PBEsol predicts that VCr₃Rh₂₀ (Fmm2, #42) has a density of states within about 0.4 eV of the Fermi level of 1.137 states/eV per atom, a highest zone-centre vibration of the computed cell of 275.0 cm⁻¹ and an energy of mixing from CrRh5 and VRh5 in the P-62m structure of -1.282 meV/atom. r²SCAN+SOC predicts that the (0001) surface plane of In₂Au₂Sn (P3̄m1, #164) (12.8-Å-thick slab) (remark: doubtful) has a density of states within about 0.2 eV of the Fermi level of 0.397 states/eV per atom.